Computed values

r²SCAN+U predicts that IrNi16LiO18 in P312, #149 has a volume of 9.2 Å³ per atom.
r²SCAN+rVV10 gives the (010) surface of CuMgGaSe3 in Cc a surface energy of 0.53 J/m².